HISS predicts that Sn₂TiS₂Se₄ (P3m1) has a theoretical energy band gap of 1.20 eV.
hybrid DFT (HSE06) predicts that ordered Ga₀.₆Al₀.₄P₀.₆As₀.₄ (Imm2) has a theoretical energy band gap of 2.02 eV.
PBEsol+SOC predicts that Ag₂ZnIn (Cmmm) has a theoretical energy band gap of 0.00 eV.
HISS gives CaCuIn₂ (Cmcm) (at 2 GPa) a theoretical energy band gap of 0.00 eV.
hybrid DFT (HSE06) gives Ta₄Pt (R3̄m) a theoretical energy band gap of 0.00 eV.
PBEsol+DMFT gives W2MoGeC4 (P3m1) (on the lattice of W2MoSiC4) a theoretical energy band gap of 0.00 eV.
hybrid DFT (HSE06) predicts that ordered GeS₀.₅Se₀.₅Te (Pm) (remark: doubtful) has a theoretical energy band gap of 0.47 eV.
HISS predicts that Nb2C (P-3m1) (+2.4% biaxial strain in the (10-10) plane) has a theoretical energy band gap of 0.00 eV. In experiments on unstrained NbC0.5 (alloy, orthorhombic), the band gap is 0 eV (a metal, no gap).